Simulation summary

We ran DFT (r2SCAN) on a (110) slab of NiPtCo3Fe5 [P4mm] (5.8 Å slab) and found that its γ_surf is 2.40 J/m².
We ran PET-MAD-S 1.6 (machine-learned potential) on IrIn2 [Fm-3m] and found that its Hill-averaged shear modulus GH is 28.83 GPa, its Hill Young's modulus EH is 79.91 GPa, its elastic tensor component C11 is 160.5 GPa, its elastic tensor component C12 is 94.62 GPa, its elastic tensor component C44 is 26.39 GPa and its Poisson's ratio (Hill) is 0.386.